Relaxed structures from a DFT study of interstitial Zn in Ga3AlP4 (P-43m)

They can include metastable forms and reference structures, such as a clean host or a free molecule. Learned potentials proposed many of the starting structures, and made any amorphous part.

A periodic cell (Al6Ga18P24Zn, charge +2), relaxed in r2SCAN with forces of up to 0.10 eV/Å left:
49
Lattice="-5.4595 -5.4595 5.4595 -5.4595 5.4595 5.4595 -5.4595 0 -10.9189" pbc="T T T"
P -6.81 1.357 -6.816
Al -10.917 0.028 -5.45
Ga -8.185 -2.603 -5.439
Al -5.451 0.027 -5.42
Ga -8.184 2.661 -5.44
P -9.583 -4.049 -4.053
P -6.802 -1.332 -4.052
P -9.557 1.362 -4.056
Ga -10.861 2.812 -2.76
Ga -5.441 -2.704 -2.7
Ga -8.165 0.026 -2.699
Ga -2.738 0.019 -2.705
Ga -10.972 -2.643 -2.647
Ga -5.383 2.695 -2.641
P -12.254 1.402 -1.361
P -6.801 -4.051 -1.329
P -9.516 -1.354 -1.347
P -4.094 -1.334 -1.343
P -6.825 1.392 -1.333
P -9.555 4.104 -1.309
Ga -8.164 -2.704 0.039
Zn -13.642 0.026 0.047
Al -10.816 0.029 0.026
Al -5.455 0.02 0.022
Al -0.094 0.029 0.018
Ga -8.169 2.75 0.039
P -9.538 -4.069 1.375
P -12.25 -1.361 1.405
P -1.394 -1.353 1.396
P -6.816 -1.332 1.388
P -9.528 1.402 1.408
P -4.09 1.393 1.378
P -6.826 4.14 1.386
Ga -5.47 -2.704 2.745
Ga -2.748 0.028 2.742
Ga -5.524 2.699 2.695
Ga -8.17 0.021 2.751
Ga -13.641 0.029 2.856
P -6.844 -4.056 4.097
P -9.539 -1.32 4.12
P -4.111 -1.332 4.096
P -6.829 1.39 4.131
P -4.114 4.106 4.1
Ga -8.199 -2.709 5.471
Al -10.913 0.022 5.482
Ga -8.203 2.756 5.466
P -6.815 -1.353 6.816
P -9.568 1.409 6.834
Ga -8.191 0.028 8.112

A periodic cell (Al6Ga18P24Zn), relaxed in r2SCAN with forces of up to 0.11 eV/Å left:
49
Lattice="-5.4595 -5.4595 5.4595 -5.4595 5.4595 5.4595 -5.4595 0 -10.9189" pbc="T T T"
P -6.815 -1.337 -9.538
P -6.822 1.369 -6.821
P -9.558 4.099 -6.813
Ga -8.309 -2.634 -5.59
Ga -8.2 2.707 -5.453
Al -5.49 0.01 -5.424
P -9.552 -4.098 -4.09
P -6.845 -1.37 -4.074
P -9.569 1.363 -4.079
P -4.093 1.364 -4.091
Ga -10.927 -2.736 -2.737
Ga -8.207 0.009 -2.711
Ga -2.689 0.053 -2.722
Ga -10.963 2.692 -2.729
Ga -5.465 2.706 -2.72
Ga -5.327 -2.627 -2.605
P -9.553 -1.397 -1.373
P -12.319 1.353 -1.377
P -6.84 1.367 -1.35
P -4.019 -1.24 -1.276
P -9.653 3.981 -1.259
Ga -8.196 -2.742 -0.003
Al -10.906 -0.031 -0.018
Al -5.468 0.051 0.041
Ga -8.174 2.705 0.057
P -6.84 -1.35 1.347
P -12.305 -1.402 1.386
Zn -12.356 1.423 1.448
P -9.55 1.36 1.394
P -4.096 1.421 1.368
P -6.82 4.125 1.376
Ga -5.473 -2.688 2.702
Ga -8.184 -0.006 2.748
Ga -2.728 0.053 2.7
Ga -5.465 2.763 2.743
Ga -13.781 -0.142 2.858
P -4.174 -1.243 4.017
P -6.796 -4.048 4.098
P -9.558 -1.363 4.09
P -12.294 1.357 4.094
P -6.849 1.404 4.098
Al -5.461 -5.453 5.45
Ga -8.19 -2.698 5.452
Al -10.906 0.004 5.459
Al -5.502 0.047 5.464
Ga -8.175 2.771 5.489
P -6.826 -1.353 6.822
P -9.561 1.394 6.818
Ga -8.219 -0.01 8.173

A periodic cell (Al6Ga18P24Zn, charge +1, atomic moments summing to 0.5 μB), relaxed in r2SCAN with forces of up to 0.10 eV/Å left:
49
Lattice="-5.4595 -5.4595 5.4595 -5.4595 5.4595 5.4595 -5.4595 0 -10.9189" pbc="T T T"
Ga -8.192 0.025 -8.181
P -6.807 1.359 -6.817
Ga -8.185 -2.6 -5.439
Al -10.924 0.029 -5.444
Al -5.447 0.03 -5.426
Ga -8.184 2.665 -5.436
P -12.282 -1.341 -4.09
P -6.804 -1.318 -4.05
P -9.56 1.358 -4.056
P -9.579 -4.032 -4.046
Ga -10.868 2.823 -2.76
Ga -5.444 -2.696 -2.7
Ga -10.962 -2.635 -2.652
Ga -8.178 0.025 -2.691
Ga -2.718 0.013 -2.707
Ga -5.402 2.681 -2.646
P -12.25 1.425 -1.37
P -6.798 -4.045 -1.322
P -9.528 -1.344 -1.328
P -4.088 -1.336 -1.346
P -6.829 1.379 -1.321
P -9.548 4.12 -1.321
Ga -8.174 -2.706 0.045
Zn -13.642 0.024 0.034
Al -10.848 0.034 0.031
Al -5.454 0.013 0.022
Al -0.06 0.033 0.014
Ga -8.179 2.748 0.034
P -9.531 -4.081 1.388
P -12.245 -1.371 1.417
P -6.821 -1.334 1.391
P -1.382 -1.342 1.375
P -9.541 1.406 1.41
P -4.083 1.378 1.368
P -6.819 4.113 1.383
Ga -5.468 -2.696 2.746
Ga -5.505 2.682 2.696
Ga -13.633 0.037 2.839
Ga -8.191 0.014 2.754
P -6.83 -4.054 4.098
P -9.548 -1.345 4.124
P -4.11 -1.316 4.096
P -6.839 1.379 4.121
P -4.12 4.09 4.089
Ga -8.192 -2.713 5.474
Al -10.915 0.014 5.483
Ga -8.197 2.754 5.463
P -9.575 1.415 6.829
Ga -8.197 0.038 8.127

A periodic cell (Al6Ga18P24Zn, charge +2), relaxed in r2SCAN with forces of up to 0.11 eV/Å left:
49
Lattice="-5.4595 -5.4595 5.4595 -5.4595 5.4595 5.4595 -5.4595 0 -10.9189" pbc="T T T"
P -6.846 1.327 -6.829
Ga -8.163 -2.739 -5.597
Al -5.408 0.023 -5.511
Ga -8.193 2.723 -5.491
P -9.55 -4.123 -4.128
P -6.784 -1.376 -4.121
P -4.087 1.327 -4.078
P -9.555 1.364 -4.134
P -12.269 4.084 -4.101
Ga -11.029 -2.748 -2.751
Ga -10.906 2.717 -2.763
Zn -8.193 -2.739 -2.746
Ga -2.69 -0.02 -2.732
Ga -8.17 0.101 -2.749
P -9.56 -1.368 -1.368
P -4.047 -1.366 -1.355
P -12.253 1.326 -1.418
P -6.785 1.363 -1.362
P -9.552 4.047 -1.363
Al -10.941 0.027 0.027
Al -5.432 -0.015 -0.008
Ga -8.152 2.721 -0.006
Ga -8.172 -2.743 0.098
P -12.254 -1.414 1.332
P -9.498 1.329 1.338
P -4.085 1.359 1.347
P -6.787 -1.365 1.366
P -6.808 4.081 1.357
Ga -5.441 -2.755 2.714
Ga -10.892 -2.741 2.729
Ga -13.634 -0.124 2.712
Ga -8.153 -0.019 2.735
Ga -2.733 -0.017 2.69
Ga -10.774 2.71 2.726
Ga -5.444 2.711 2.714
P -6.812 -4.091 4.079
P -9.535 -1.374 4.071
P -4.097 -1.363 4.061
P -12.252 1.339 4.086
P -6.801 1.355 4.079
Ga -8.192 -2.75 5.437
Al -5.453 -0.015 5.438
Ga -8.151 2.709 5.448
Al -5.491 5.408 5.399
Al -10.859 -0.051 5.489
P -6.837 -1.368 6.784
P -9.533 1.367 6.805
Ga -8.195 -0.02 8.158
P -9.539 -1.376 9.528

A periodic cell (Al6Ga18P24Zn), relaxed in r2SCAN with forces of up to 0.20 eV/Å left:
49
Lattice="-5.4595 -5.4595 5.4595 -5.4595 5.4595 5.4595 -5.4595 0 -10.9189" pbc="T T T"
P -6.798 1.292 -6.858
P -9.509 4.034 -6.853
Ga -8.162 -2.831 -5.544
Al -5.399 -0.069 -5.525
Ga -8.149 2.661 -5.493
P -6.671 -1.565 -4.262
P -9.51 1.298 -4.155
P -9.513 -4.167 -4.144
P -4.066 1.296 -4.126
Zn -7.968 -0.304 -2.946
Ga -11.005 2.76 -2.873
Ga -10.886 -2.823 -2.77
Ga -5.416 2.666 -2.756
Ga -2.71 -0.03 -2.736
Ga -9.346 1.21 -1.585
P -9.504 -1.489 -1.417
P -4.072 -1.421 -1.408
P -12.275 1.276 -1.444
P -6.765 1.3 -1.4
P -9.489 4.037 -1.426
Ga -8.152 -2.82 -0.033
Al -10.903 -0.107 -0.014
Al -5.43 -0.067 -0.024
Ga -8.055 2.749 0.09
P -12.254 -1.452 1.343
P -6.783 -1.443 1.325
P -1.404 -1.34 1.258
P -4.077 1.322 1.326
P -9.481 1.27 1.368
P -6.729 4.116 1.408
Ga -5.418 -2.786 2.684
Ga -13.598 -0.052 2.679
Ga -8.121 -0.09 2.714
Ga -2.732 -0.031 2.701
Ga -10.853 2.628 2.688
Ga -5.411 2.676 2.719
P -6.786 -4.132 4.053
P -9.512 -1.428 4.069
P -4.068 -1.422 4.056
P -12.236 1.293 4.053
P -6.779 1.306 4.066
Ga -8.151 -2.79 5.426
Al -5.433 -0.071 5.434
Al -10.859 -0.042 5.42
Ga -8.168 2.677 5.395
P -6.79 -1.445 6.789
P -9.505 1.319 6.779
Ga -8.167 -0.083 8.123
Al -10.877 -0.038 10.854

A periodic cell (Al6Ga18P24Zn, charge +2), relaxed in r2SCAN with forces of up to 0.11 eV/Å left:
49
Lattice="-5.4595 -5.4595 5.4595 -5.4595 5.4595 5.4595 -5.4595 0 -10.9189" pbc="T T T"
P -6.824 1.315 -6.855
Ga -8.197 2.703 -5.57
Ga -8.221 -2.747 -5.465
Al -5.513 0.019 -5.409
P -9.587 -4.103 -4.108
P -12.297 -1.387 -4.078
P -6.823 -1.424 -4.103
P -9.581 1.331 -4.097
P -4.068 1.32 -4.097
Ga -10.936 -2.749 -2.734
Ga -8.204 -0.134 -2.727
Ga -2.721 -0.026 -2.7
Ga -11.053 2.712 -2.716
Zn -8.211 2.712 -2.697
P -4.098 -1.384 -1.362
P -9.578 -1.421 -1.337
P -12.331 1.318 -1.343
P -6.813 1.327 -1.346
P -9.586 4.085 -1.333
Ga -8.177 -2.751 0.018
Al -10.892 0.014 -0.027
Al -5.424 -0.063 0.053
Ga -8.197 2.701 0.128
P -12.275 -1.387 1.361
P -6.835 -1.388 1.381
P -1.402 -1.376 1.35
P -9.575 1.318 1.41
P -4.102 1.36 1.37
P -6.815 4.085 1.391
Ga -10.803 -2.75 2.739
Ga -5.469 -2.756 2.739
Ga -2.764 -0.028 2.719
Ga -13.657 0.093 2.727
Ga -5.468 2.698 2.74
Ga -8.177 -0.031 2.754
Ga -10.921 2.712 2.756
P -6.826 -4.114 4.104
P -9.536 -1.375 4.129
P -4.107 -1.383 4.095
P -12.274 1.352 4.118
P -6.84 1.359 4.104
P -4.119 4.088 4.085
Al -5.518 -0.059 5.426
Ga -8.18 -2.762 5.471
Al -10.922 -0.025 5.473
Ga -8.218 2.697 5.467
Al -5.478 5.434 5.461
P -9.574 1.346 6.832
Ga -8.217 -0.025 8.174

A periodic cell (Al12Ga36P48Zn, charge +2), relaxed in r2SCAN:
97
Lattice="5.4595 10.9189 5.4595 5.4595 5.4595 -10.9189 -5.4595 10.9189 -5.4595" pbc="T T T"
P 1.338 17.766 -15
Ga 2.733 16.383 -13.53
P 4.085 12.281 -12.276
P 1.349 14.996 -12.267
P 4.114 17.763 -12.258
P 4.087 23.2 -12.267
Al 5.461 10.928 -10.909
Ga 2.738 13.651 -10.904
Al 0.005 16.383 -10.905
Al 5.466 16.373 -10.901
Ga 2.725 19.112 -10.9
Al 5.452 21.819 -10.92
P 4.086 9.562 -9.565
P 1.368 12.274 -9.56
P 6.822 12.288 -9.553
P -1.377 15.019 -9.557
P 4.096 15.015 -9.55
P 1.362 17.746 -9.551
P 6.821 17.747 -9.552
P 4.09 20.476 -9.548
P 6.805 23.184 -9.539
Ga 2.739 10.93 -8.184
Ga 8.181 10.93 -8.186
Ga 5.459 13.649 -8.186
Ga 0.07 13.715 -8.246
Ga 2.735 16.385 -8.194
Ga 8.172 16.377 -8.189
Ga 5.456 19.108 -8.189
Ga 2.724 21.842 -8.193
Ga 8.191 21.825 -8.184
Ga 5.449 24.564 -8.187
Ga 5.393 8.255 -8.119
P 4.091 6.811 -6.814
P 1.383 9.541 -6.84
P 6.832 9.562 -6.816
P -1.342 12.301 -6.837
P 4.1 12.285 -6.822
P 1.376 15.024 -6.814
P 6.818 15.016 -6.825
P 4.095 17.743 -6.828
P 9.533 17.762 -6.838
P 1.364 20.477 -6.831
P 6.821 20.475 -6.827
P 4.093 23.202 -6.826
Ga 2.741 8.192 -5.452
Al 0.103 10.916 -5.455
Al 5.455 10.921 -5.452
Ga 8.17 13.649 -5.459
Ga 2.745 13.65 -5.461
Ga -2.731 13.767 -5.46
Al 0.004 16.388 -5.463
Al 5.454 16.377 -5.463
Al 10.816 16.382 -5.46
Ga 2.727 19.107 -5.479
Ga 8.173 19.112 -5.456
Al 5.461 21.84 -5.473
Zn -2.727 10.919 -5.444
P 1.369 6.821 -4.107
P -1.337 9.534 -4.073
P 4.094 9.555 -4.092
P 1.384 12.3 -4.081
P 6.817 12.285 -4.096
P -1.348 15.035 -4.075
P 4.097 15.014 -4.097
P 9.532 15.005 -4.081
P 1.376 17.745 -4.1
P 6.818 17.743 -4.101
P 4.107 20.46 -4.114
Ga -0.07 19.045 -2.792
Ga 2.727 21.846 -2.844
Ga 2.739 5.473 -2.728
Ga 0.073 8.123 -2.657
Ga 5.46 8.191 -2.729
Ga 2.744 10.918 -2.724
Ga 5.458 13.648 -2.731
Ga 0.009 13.65 -2.723
Ga 2.727 16.363 -2.736
Ga 8.174 16.385 -2.726
Ga 5.466 19.105 -2.736
P 1.345 4.118 -1.388
P 4.098 6.827 -1.364
P 1.376 9.564 -1.355
P 4.097 12.287 -1.364
P 1.368 15.014 -1.362
P 6.822 15.016 -1.368
P 4.112 17.724 -1.383
P 1.34 20.465 -1.384
Ga 2.733 8.179 0.004
Al 5.456 10.913 -0.016
Ga 2.728 13.64 0
Ga 8.193 13.654 -0.017
Al 5.462 16.363 0.003
Ga 2.729 18.995 -0.001
P 6.803 12.308 1.339
P 4.086 9.568 1.36
P 4.087 15.015 1.36
Ga 5.448 13.653 2.723

A periodic cell (Al12Ga36P48Zn), relaxed in r2SCAN with forces of up to 0.13 eV/Å left:
97
Lattice="5.4595 10.9189 5.4595 5.4595 5.4595 -10.9189 -5.4595 10.9189 -5.4595" pbc="T T T"
P 1.355 17.737 -15.008
Ga 2.725 16.373 -13.644
Ga 2.734 21.825 -13.642
P 1.368 14.999 -12.283
P 4.095 17.735 -12.281
P 4.084 23.19 -12.271
Ga 2.754 13.602 -10.967
Al 0.029 10.93 -10.928
Al -0.005 16.356 -10.915
Ga 2.728 19.104 -10.923
Al 5.454 21.824 -10.916
P 4.225 14.891 -9.69
P 4.089 9.541 -9.556
P 1.381 12.288 -9.569
P 1.361 17.736 -9.58
P -1.373 15.001 -9.548
P 4.086 20.468 -9.549
Zn 2.908 16.121 -8.366
Ga 0.017 8.175 -8.173
Ga 5.455 8.182 -8.184
Ga -2.747 10.937 -8.156
Ga 2.734 10.916 -8.196
Ga -0.005 13.621 -8.19
Ga 5.495 13.605 -8.206
Ga 8.18 16.372 -8.188
Ga 5.462 19.103 -8.191
Ga 2.73 21.849 -8.191
Ga 5.463 24.558 -8.192
Ga 1.545 17.628 -7.009
P 4.096 6.809 -6.823
P 6.827 9.55 -6.83
P 1.365 9.556 -6.827
P -1.371 12.279 -6.808
P 4.099 12.289 -6.837
P 1.364 14.959 -6.834
P 6.817 15 -6.832
P 4.119 17.738 -6.821
P 9.551 17.73 -6.822
P 1.366 20.485 -6.826
P 6.829 20.468 -6.834
P 4.1 23.199 -6.82
Ga 2.714 8.171 -5.484
Al -0.005 10.909 -5.453
Al 5.472 10.931 -5.492
Ga -2.738 13.637 -5.45
Ga 2.725 13.63 -5.458
Ga 8.182 13.643 -5.459
Al 5.455 16.358 -5.456
Ga 8.184 19.097 -5.462
Ga 2.725 24.556 -5.456
Al -0.027 16.345 -5.43
Al 10.913 16.372 -5.45
Ga 2.809 19.183 -5.335
P 4.043 9.611 -4.169
P 1.358 6.815 -4.113
P -1.371 9.549 -4.093
P 1.353 12.281 -4.094
P 6.813 12.283 -4.098
P -1.384 14.989 -4.07
P 4.083 15.006 -4.091
P 9.549 15.005 -4.094
P 6.817 17.733 -4.098
P 1.358 17.748 -4.039
P 4.15 20.543 -4.029
Ga 5.338 8.265 -2.809
Ga 2.704 5.446 -2.734
Ga 0.001 8.178 -2.74
Ga 2.721 10.93 -2.741
Ga -0.002 13.634 -2.723
Ga 5.452 13.641 -2.727
Ga 2.731 16.368 -2.705
Ga 8.188 16.371 -2.731
Ga -0.016 19.105 -2.694
P 1.359 4.072 -1.368
P -1.349 6.78 -1.4
P 4.042 6.822 -1.366
P 1.386 9.548 -1.402
P 4.093 12.27 -1.367
P 1.358 15.001 -1.361
P 6.825 15.003 -1.369
P 4.101 17.74 -1.357
P 1.358 20.474 -1.353
Al 0.001 5.434 -0.004
Ga 2.701 8.184 0.005
Al 0.038 10.907 -0.046
Al 5.448 10.906 0.006
Ga 2.725 13.63 -0.005
Al 5.458 16.36 -0.005
Ga 2.727 19.102 0.003
P 4.093 14.993 1.349
P 1.379 6.782 1.36
P 4.085 9.541 1.371
P 1.358 12.274 1.356
P 6.814 12.271 1.364
P 1.362 17.731 1.357
Ga 5.451 13.633 2.73
Ga 2.734 16.357 2.708

A periodic cell (Al12Ga36P48Zn, charge +1, atomic moments summing to 0.5 μB), relaxed in r2SCAN:
97
Lattice="5.4595 10.9189 5.4595 5.4595 5.4595 -10.9189 -5.4595 10.9189 -5.4595" pbc="T T T"
P 1.331 17.783 -14.987
Ga -0.003 13.655 -13.647
Ga 2.729 16.393 -13.541
P 4.092 12.275 -12.271
P 1.349 15.011 -12.261
P 4.111 17.768 -12.254
P 4.083 23.199 -12.274
Ga 2.723 8.199 -10.912
Al 0.01 10.926 -10.935
Al 5.454 10.925 -10.899
Ga 2.742 13.652 -10.916
Al -0.005 16.4 -10.912
Al 5.466 16.377 -10.904
Ga 2.724 19.126 -10.904
Al 5.451 21.826 -10.923
P 1.374 12.29 -9.576
P 6.82 12.295 -9.552
P -1.371 15.035 -9.572
P 4.092 15.019 -9.553
P 1.363 17.754 -9.556
P 4.077 9.571 -9.549
P 4.093 20.481 -9.547
P 6.807 23.186 -9.543
Ga 0.057 13.71 -8.253
Ga 2.724 5.472 -8.183
Ga 0.003 8.193 -8.194
Ga 2.727 10.94 -8.189
Ga 8.175 10.933 -8.18
Ga 5.458 13.656 -8.185
Ga 2.74 16.397 -8.194
Ga 8.183 16.379 -8.193
Ga 5.463 19.112 -8.189
Ga 2.729 21.846 -8.188
Ga 5.402 8.254 -8.118
P 4.078 6.834 -6.806
P 1.375 9.554 -6.836
P 6.822 9.58 -6.803
P -1.333 12.318 -6.847
P 4.096 12.29 -6.824
P 1.38 15.033 -6.835
P 6.824 15.022 -6.825
P 4.103 17.751 -6.825
P 9.54 17.761 -6.834
P 1.366 20.479 -6.828
P 6.828 20.478 -6.828
P 4.097 23.211 -6.825
Ga 2.735 2.746 -5.475
Al 0.006 5.449 -5.456
Zn -2.729 10.93 -5.451
Al 0.076 10.925 -5.456
Ga 2.737 13.661 -5.469
Ga 8.181 13.654 -5.46
Ga -2.73 13.758 -5.459
Al 0.008 16.384 -5.478
Al 5.459 16.382 -5.46
Al 10.849 16.387 -5.462
Ga 2.731 19.108 -5.474
Ga 2.726 8.197 -5.444
Al 5.458 10.939 -5.446
P 1.366 6.821 -4.101
P -1.337 9.534 -4.064
P 4.094 9.565 -4.096
P 1.379 12.305 -4.089
P 6.825 12.298 -4.089
P -1.352 15.049 -4.08
P 4.095 15.018 -4.099
P 9.542 15.017 -4.087
P 1.373 17.737 -4.117
P 6.822 17.749 -4.097
P 4.109 20.472 -4.118
Ga -0.047 19.045 -2.782
Ga 2.731 21.853 -2.832
Ga -0.002 2.734 -2.73
Ga -2.724 5.453 -2.724
Ga 2.741 5.472 -2.733
Ga 0.05 8.133 -2.672
Ga 5.459 8.197 -2.732
Ga 2.735 10.922 -2.727
Ga 0 13.654 -2.73
Ga 5.458 13.655 -2.729
Ga 2.726 16.37 -2.741
P 1.347 4.126 -1.381
P 4.098 6.834 -1.367
P 1.37 9.568 -1.359
P 4.094 12.291 -1.367
P 1.363 15.017 -1.37
P 6.823 15.023 -1.371
P 4.109 17.725 -1.382
P 1.339 20.456 -1.395
Ga 2.73 8.187 0
Al 5.453 10.915 -0.014
Ga 2.729 13.65 -0.003
Ga 2.731 19.008 0
P 6.806 12.309 1.334
P 4.09 9.563 1.358
P 1.366 12.292 1.363
P 4.094 15.016 1.364

A periodic cell (Al12Ga36P48Zn, charge +2), relaxed in r2SCAN:
97
Lattice="5.4595 10.9189 5.4595 5.4595 5.4595 -10.9189 -5.4595 10.9189 -5.4595" pbc="T T T"
Zn 2.719 19.112 -13.647
P 1.348 14.987 -12.27
Ga 2.736 13.629 -10.913
Al -0.004 16.368 -10.916
Ga 2.733 19.108 -10.784
P 4.066 9.573 -9.575
P 1.358 12.282 -9.561
P -1.368 15.014 -9.558
P 4.088 15.007 -9.552
P 1.343 17.723 -9.532
P 4.113 20.489 -9.525
Ga 5.324 8.191 -8.189
Ga 2.713 10.927 -8.185
Ga 0.005 13.653 -8.205
Ga 5.458 13.659 -8.175
Ga 2.742 16.376 -8.176
Ga 5.465 19.097 -8.169
Ga 2.724 21.845 -8.171
Ga 5.449 24.547 -8.195
P 4.072 6.806 -6.806
P 1.363 9.554 -6.83
P 6.811 9.576 -6.81
P -1.346 12.265 -6.848
P 4.09 12.285 -6.828
P 1.364 15.009 -6.83
P 6.825 15.018 -6.824
P 4.095 17.739 -6.817
P 1.366 20.471 -6.823
P 6.822 20.476 -6.827
P 4.094 23.201 -6.818
Ga -2.727 13.653 -5.595
Ga 2.714 8.193 -5.454
Al 0.004 10.908 -5.466
Ga 2.74 13.659 -5.46
Ga 8.178 13.658 -5.453
Al 0.05 16.425 -5.5
Al 5.46 16.375 -5.455
Ga 2.738 19.113 -5.461
Ga 8.17 19.099 -5.469
Al 5.455 21.83 -5.461
Al 5.416 10.967 -5.408
P 1.359 6.822 -4.102
P -1.35 9.529 -4.113
P 4.088 9.55 -4.094
P -4.113 12.273 -4.117
P 1.388 12.262 -4.117
P 6.827 12.288 -4.087
P -1.351 15.031 -4.107
P 4.097 15.012 -4.095
P 9.551 15.012 -4.088
P 1.373 17.748 -4.093
P 6.821 17.744 -4.098
P 4.096 20.473 -4.093
Ga 2.735 5.468 -2.747
Ga 0.006 8.17 -2.725
Ga 5.459 8.199 -2.719
Ga -2.73 10.792 -2.73
Ga 2.742 10.917 -2.716
Ga 0.134 13.647 -2.727
Ga 5.458 13.655 -2.721
Ga 2.748 16.384 -2.736
Ga 8.172 16.372 -2.736
Ga 0.007 19.118 -2.74
Ga 5.457 19.104 -2.732
Ga 2.724 21.832 -2.747
P 1.344 4.114 -1.396
P -1.365 6.819 -1.367
P 4.091 6.825 -1.368
P 1.366 9.547 -1.372
P 4.104 12.279 -1.364
P 6.827 15.014 -1.364
P 4.101 17.742 -1.366
P 1.372 20.473 -1.368
P -1.343 12.27 -1.346
P 1.393 15.03 -1.347
P -1.34 17.771 -1.34
Al -0.005 5.459 -0.006
Ga 2.744 8.2 -0.001
Al 5.465 10.915 0.001
Ga 2.749 13.636 0.005
Ga 8.187 13.645 -0.002
Al 0.007 16.375 0.007
Al 5.458 16.371 -0.005
Ga 2.724 19.089 -0.011
Al 0.051 10.868 0.052
P 1.342 6.852 1.342
P 4.096 9.559 1.366
P 1.367 12.292 1.367
P 6.822 12.284 1.36
P 4.091 15.017 1.361
P 1.363 17.74 1.361
Ga 2.732 5.601 2.731
Ga 2.73 10.913 2.73
Ga 5.45 13.64 2.71
Ga 2.727 16.372 2.727
P 4.091 12.291 4.09
Al 5.409 10.869 5.41

A periodic cell (Al6Ga18P24Zn, charge +1, atomic moments summing to 0.5 μB), relaxed in r2SCAN:
49
Lattice="-5.4595 -5.4595 5.4595 -5.4595 5.4595 5.4595 -5.4595 0 -10.9189" pbc="T T T"
P -9.547 -1.364 -6.797
P -6.829 1.349 -6.831
Ga -8.192 -2.746 -5.453
Ga -8.213 2.703 -5.483
Al -5.524 -0.064 -5.39
P -9.555 -4.115 -4.084
P -6.853 -1.416 -4.05
P -4.077 1.344 -4.08
P -9.549 1.356 -4.087
P -12.291 4.078 -4.082
Ga -11.036 -2.64 -2.819
Ga -8.185 0.004 -2.724
Ga -2.709 -0.026 -2.709
Ga -10.928 2.711 -2.733
Ga -5.433 2.698 -2.706
Zn -9.476 -4.089 -1.413
P -9.544 -1.376 -1.359
P -12.287 1.357 -1.355
P -6.819 1.353 -1.359
P -9.548 4.073 -1.361
P -4.094 -1.369 -1.349
Al -10.903 0.009 -0.007
Al -5.426 0.025 0.008
Ga -8.176 2.711 0.018
Ga -8.08 -2.636 0.138
P -12.205 -1.463 1.292
P -6.753 -1.287 1.449
P -9.558 1.362 1.377
P -4.076 1.376 1.381
P -6.823 4.078 1.379
Ga -13.533 -0.149 2.62
Ga -2.734 -0.025 2.724
Ga -5.457 2.727 2.736
Ga -5.439 -2.733 2.768
Ga -8.199 0.027 2.766
Ga -10.906 2.719 2.752
P -6.821 -4.094 4.108
P -9.562 -1.358 4.099
P -12.287 1.348 4.109
P -6.827 1.386 4.102
P -4.102 4.098 4.1
Ga -8.204 -2.733 5.447
Al -5.457 0.026 5.445
Al -10.922 -0.021 5.492
Ga -8.192 2.727 5.473
Al -5.482 5.435 5.471
P -6.891 -1.292 6.768
P -9.57 1.378 6.832
Ga -8.222 0.023 8.203

A periodic cell (Al6Ga18P24Zn, charge +1, atomic moments summing to 0.5 μB), relaxed in r2SCAN:
49
Lattice="-5.4595 -5.4595 5.4595 -5.4595 5.4595 5.4595 -5.4595 0 -10.9189" pbc="T T T"
P -6.861 1.361 -6.828
Ga -8.262 -2.82 -5.508
Al -5.49 -0.011 -5.52
Ga -8.216 2.712 -5.457
P -9.591 -4.123 -4.082
P -6.87 -1.414 -4.117
P -9.593 1.363 -4.108
Ga -10.952 -2.756 -2.738
Ga -8.306 -0.021 -2.733
Zn -5.486 -0.02 -2.723
Ga -2.652 -0.014 -2.72
Ga -10.95 2.705 -2.727
P -9.598 -1.398 -1.357
P -12.299 1.335 -1.373
P -9.583 4.077 -1.372
P -4.084 -1.411 -1.336
P -6.872 1.375 -1.335
Ga -8.16 -2.697 -0.04
Al -10.951 -0.021 -0.003
Al -5.468 -0.008 0.07
Ga -8.264 2.77 0.052
P -9.549 -4.083 1.344
P -12.326 -1.362 1.357
P -6.834 -1.383 1.377
P -9.561 1.312 1.356
P -4.093 1.358 1.383
P -6.821 4.063 1.368
Ga -5.465 -2.751 2.736
Ga -10.941 -2.643 2.737
Ga -13.685 -0.018 2.731
Ga -8.193 -0.021 2.735
Ga -2.743 -0.029 2.735
Ga -10.938 2.611 2.732
Ga -5.464 2.704 2.746
P -6.821 -4.096 4.12
P -9.552 -1.361 4.115
P -4.111 -1.39 4.093
P -12.314 1.313 4.108
P -6.826 1.332 4.093
P -4.113 4.073 4.103
Ga -8.198 -2.746 5.469
Al -10.928 -0.018 5.474
Al -5.476 -0.033 5.46
Ga -8.158 2.643 5.514
Al -5.478 5.427 5.471
P -6.841 -1.386 6.825
P -9.573 1.333 6.846
P -6.843 4.066 6.834
Ga -8.204 -0.033 8.196

A periodic cell (Al6Ga18P24Zn, charge +2), relaxed in HSE06:
49
Lattice="-5.4595 -5.4595 5.4595 -5.4595 5.4595 5.4595 -5.4595 0 -10.9189" pbc="T T T"
P -6.814 1.359 -6.816
Ga -8.186 -2.595 -5.439
Al -10.923 0.029 -5.449
Al -5.451 0.03 -5.423
Ga -8.185 2.655 -5.436
P -9.583 -4.051 -4.054
P -12.275 -1.352 -4.098
P -6.798 -1.329 -4.056
P -9.56 1.359 -4.057
Ga -10.859 2.814 -2.764
Ga -5.442 -2.702 -2.7
Ga -8.163 0.027 -2.7
Ga -2.736 0.017 -2.706
Ga -10.973 -2.643 -2.645
Ga -5.381 2.694 -2.64
P -12.25 1.403 -1.358
P -6.799 -4.049 -1.325
P -9.517 -1.35 -1.347
P -4.095 -1.333 -1.341
P -6.819 1.387 -1.333
P -9.557 4.106 -1.312
Ga -8.169 -2.704 0.042
Zn -13.643 0.027 0.042
Al -10.807 0.031 0.029
Al -5.454 0.019 0.025
Al -0.101 0.032 0.017
Ga -8.169 2.748 0.033
P -9.541 -4.073 1.379
P -12.247 -1.357 1.404
P -1.391 -1.353 1.391
P -6.815 -1.334 1.387
P -9.526 1.405 1.408
P -4.087 1.39 1.379
P -6.826 4.135 1.383
Ga -5.468 -2.702 2.746
Ga -2.745 0.024 2.741
Ga -5.525 2.695 2.69
Ga -8.174 0.016 2.75
Ga -13.639 0.031 2.863
P -6.842 -4.056 4.097
P -9.543 -1.322 4.125
P -4.113 -1.326 4.101
P -6.83 1.387 4.126
P -4.116 4.106 4.103
Ga -8.198 -2.71 5.472
Al -10.916 0.022 5.484
Ga -8.202 2.754 5.463
P -9.57 1.409 6.831
Ga -8.193 0.032 8.107
